{"compound": "TiWC2", "space_group": "P31m", "method": "HSE06", "electronic density of states near the Fermi level (within about 0.4 eV) [states/eV per atom]": 0.289, "shear modulus (VRH average) [GPa]": 96.60, "modulus of elasticity (Hill average) [GPa]": 258.1, "c11 [GPa]": 344.0, "c12 [GPa]": 207.0, "c13 [GPa]": 189.4}
{"compound": "TaAgZn2", "space_group": "P4mm", "system": "on the lattice of TaCuZn2", "method": "HSE06", "electronic density of states near the Fermi level (within about 0.2 eV) [states/eV per atom]": 0.243, "⟨vF⟩ [10⁵ m/s]": 8.950}
{"compound": "BaLi4Sb2", "space_group": "R-3m", "method": "MVS", "orientationally averaged effective hole mass (harmonic average) [m₀]": 0.400}
{"compound": "Sc2PbTiO6", "space_group": "R3", "system": "+3.6% biaxial strain in the (0001) plane", "method": "r2SCAN", "out-of-plane strain normal to (0001) [%]": -2.913}
{"compound": "Ga4HgP4S", "space_group": "R3m", "method": "AM05", "orientationally averaged effective hole mass (harmonic average) [m₀]": 0.212}
{"compound": "K2AuCuS2", "space_group": "C2/m", "method": "r²SCAN+D3(BJ)", "εs": 8.1}
{"compound": "Tl2PtIBr5", "space_group": "I4mm", "method": "SevenNet-0 (machine-learned potential)", "ΔHf [eV per atom]": -0.68}
{"compound": "RbAu3Si", "space_group": "R3m", "method": "PET-OMat-S (machine-learned potential)", "ΔHf [eV per atom]": -0.27}
{"compound": "RuMo2", "space_group": "Fd-3m", "method": "PBEsol", "electronic density of states near the Fermi level (within about 0.4 eV) [states/eV per atom]": 0.730, "maximum zone-centre vibrational frequency of the computational cell [cm-1]": 382.6}
{"compound": "ordered In0.8Ga0.2As", "space_group": "I-4", "system": "on the lattice of In4GaP5", "method": "PET-MAD-S 1.6 (machine-learned potential)", "frequency of the lowest Γ-point optical mode (negative values denote imaginary frequencies) [cm-1]": 58.46}
{"compound": "Ga2In2Mg4SrBa", "space_group": "Amm2", "method": "r²SCAN+SOC", "electronic density of states near the Fermi level (within about 0.4 eV) [states/eV per atom]": 0.485, "ΔE_mix vs. I4mm BaMg2InGa and I4mm SrMg2InGa [meV/atom]": 3.230}
{"compound": "Pb3Pt4Ti4Si", "space_group": "Amm2", "method": "rev-vdW-DF2", "orientationally averaged effective hole mass (harmonic average) [m₀]": 0.717}
{"compound": "RbKO", "space_group": "P4/nmm", "method": "r2SCAN", "remark": "without LO-TO splitting", "highest optical phonon frequency at Γ [cm-1]": 351}
{"compound": "YCaSb", "space_group": "P4/nmm", "method": "PBEsol", "ΔHf [eV per atom]": -0.85}
{"compound": "CdBe4S2Se3", "space_group": "Imm2", "system": "-1.5% uniaxial strain along [010]", "method": "r2SCAN", "εs": 8.6}
{"compound": "ordered BaMg1.5Zn0.5", "space_group": "R-3m", "method": "SevenNet-0 (machine-learned potential)", "frequency of the lowest Γ-point optical mode (negative values denote imaginary frequencies) [cm-1]": -58.83}
{"compound": "ZnPb3Se2Te2", "space_group": "R3m", "method": "HSE06", "volume per atom [Å^3/atom]": 30.3}
{"compound": "AlPtCaLa", "space_group": "R3m", "method": "AM05", "electronic density of states near the Fermi level (within about 0.2 eV) [states/eV per atom]": 1.105}
{"compound": "ZnCuSr2O4", "space_group": "P4/mmm", "system": "on the lattice of Ba2CuZnO4", "method": "HSE06", "calculated electronic band gap [eV]": 0.00}
{"compound": "Y2Ba2O5", "space_group": "C2/m", "system": "-4.5% uniaxial strain along [100]", "method": "PBEsol", "volume per atom [Å^3/atom]": 16.6}
{"compound": "Si2CGe", "space_group": "Pmn21", "system": "+2.4% uniaxial strain along [010], other dimensions held", "method": "HSE06", "electronic density of states near the Fermi level (within about 0.2 eV) [states/eV per atom]": 0.142}
{"compound": "AlY3As4", "space_group": "R3m", "method": "WC", "volume per atom [Å^3/atom]": 30.1}
{"compound": "TiCo4Cu3", "space_group": "I4/mmm", "method": "PET-OMat-S (machine-learned potential)", "volume per atom [Å^3/atom]": 11.7}
{"compound": "Ga3In2As4Sb", "space_group": "R3m", "method": "PET-MAD-S 1.6 (machine-learned potential)", "frequency of the lowest Γ-point optical mode (negative values denote imaginary frequencies) [cm-1]": 34.64}